First-principles data

Crystal & Case & Theory & Result \\
\hline
AlN:Sr,Ge (4.17 and 4.17 cat%, respectively), layered hexagonal structure with the layers fixed flat & stress-free, one quasi-random Al44Sr2Ge2N48 cell & r2SCAN+rVV10 & effective CN of Al 4.5; average bond distance of Al to its bonded neighbors 1.950 Å; effective CN of Sr 5.0; average bond distance of Sr to its bonded neighbors 2.290 Å; effective CN of Ge 4.6; average bond distance of Ge to its bonded neighbors 1.950 Å \\
rock salt Al0.75Sc0.25N with C on 2.08% of the anion sites and O on 2.08% of the anion sites & stress-free, one quasi-random Al36Sc12CN46O cell & r2SCAN+rVV10 & effective CN of Al 5.8; average bond distance of Al to its bonded neighbors 2.054 Å; effective CN of Sc 5.9; average bond distance of Sc to its bonded neighbors 2.155 Å; effective CN of N 5.8; average bond distance of N to its bonded neighbors 2.074 Å \\